{"formula": "(100)-oriented tetragonal BrI5Rb2Si surface", "sg": "I4mm", "case": "15.8 Å thin film", "xc": "DFT-r2SCAN", "mean distance to the nearest neighbour [Å]": 2.864, "distance between the film's outermost nuclei [Å]": 15.68, "shortest distance between two atoms [Å]": 2.404}
{"formula": "(001)-oriented rutile molybdenum(IV) oxide surface", "sg": "P4_2/mnm", "case": "8.0 Å thin film", "xc": "DFT-PBE", "mean distance to the nearest neighbour [Å]": 1.918, "distance between the film's outermost nuclei [Å]": 6.004, "shortest distance between two atoms [Å]": 1.890}
{"formula": "(111)-oriented antifluorite disodium oxide surface", "case": "16.0 Å thin film", "xc": "DFT-PBEsol", "mean distance to the nearest neighbour [Å]": 2.396, "distance between the film's outermost nuclei [Å]": 14.40, "shortest distance between two atoms [Å]": 2.395}
{"formula": "orthorhombic LaScO3", "sg": "Pnma", "case": "(001) surface, 8.5 Å film", "xc": "DFT-PBEsol", "mean distance to the nearest neighbour [Å]": 2.107, "distance between the film's outermost nuclei [Å]": 7.296, "shortest distance between two atoms [Å]": 1.974}
{"formula": "W", "case": "(110) film, about 11 Å thick, with Ti for the outermost W", "xc": "DFT-PBEsol", "mean distance to the nearest neighbour [Å]": 2.692, "height between the outermost atoms [Å]": 8.780, "distance from a replaced site to the nearest atom of the rest of the film [Å]": 2.685}
{"formula": "indium(III) nitride", "case": "film, in (110) orientation,, roughly 11 Å in thickness, outermost In sites occupied by Al", "xc": "DFT-PBEsol", "mean distance to the nearest neighbour [Å]": 2.008, "height between the outermost atoms [Å]": 8.197, "distance from a replaced site to the nearest atom of the rest of the film [Å]": 1.868}
{"formula": "(11-20)-oriented hexagonal C2SiTa surface", "sg": "P6_3mc", "case": "6.4 Å thin film", "xc": "DFT-PBE", "mean distance to the nearest neighbour [Å]": 1.906, "distance between the film's outermost nuclei [Å]": 5.007, "shortest distance between two atoms [Å]": 1.806}
{"formula": "(110)-oriented L10 GaMn surface", "case": "15.3 Å thin film", "xc": "DFT-PBE", "mean distance to the nearest neighbour [Å]": 2.632, "distance between the film's outermost nuclei [Å]": 13.84, "shortest distance between two atoms [Å]": 2.606}
{"formula": "(11-20)-oriented trigonal ordered HgS0.5Se0.5 surface", "sg": "P3m1", "case": "8.5 Å thin film", "xc": "DFT-PBEsol", "mean distance to the nearest neighbour [Å]": 2.505, "distance between the film's outermost nuclei [Å]": 6.989, "shortest distance between two atoms [Å]": 2.464}
{"formula": "ScHf4N5", "sg": "I4/m", "case": "(001) surface, 9.0 Å film", "xc": "DFT-PBE", "mean distance to the nearest neighbour [Å]": 2.172, "distance between the film's outermost nuclei [Å]": 6.945, "shortest distance between two atoms [Å]": 2.071}
{"formula": "aluminium arsenide", "case": "film, in (110) orientation,, roughly 14 Å in thickness, outermost As sites occupied by P", "xc": "DFT-PBEsol", "mean distance to the nearest neighbour [Å]": 2.410, "height between the outermost atoms [Å]": 12.20, "distance from a replaced site to the nearest atom of the rest of the film [Å]": 2.355}
{"formula": "(110)-oriented tetragonal BrCaPSr surface", "sg": "P4/mmm", "case": "9.2 Å thin film", "xc": "DFT-PBEsol", "mean distance to the nearest neighbour [Å]": 2.922, "distance between the film's outermost nuclei [Å]": 6.244, "shortest distance between two atoms [Å]": 2.917}